Calculated properties

According to r2SCAN, a (10-10) slab of Sc2InN3 (#164) (11.2 Å film) has an electron affinity of 3.27 eV. According to HSE06@PBE, the (10-10) surface of wurtzite BeO (P63mc) (18.7 Å film) has an electron affinity of 1.07 eV. As measured, BeO (P63mc) has an electron affinity of 1.5 eV. At the LDA level, a (11-20) slab of Cd2STe (#160) (8.9 Å film) shows an electron affinity of 4.25 eV. According to PBE, a sheet of PdPtSe2S2 has an electron affinity of 4.02 eV. According to r2SCAN+D3(BJ)-ATM, the (100) surface of Ga3PAs2 (Imm2) (6.0 Å film) has an electron affinity of 4.76 eV. At the HSE06@PBE level, a two-dimensional structure of MoSSe (#12) (2 layers) shows an electron affinity of 3.71 eV. At the PBE level, a sheet of HfSSe (P3m1) (3 layers) shows an electron affinity of 5.08 eV. At the rSCAN level, a sheet of Mg4I5Br3 (Cm) (2 layers) shows an electron affinity of 2.51 eV.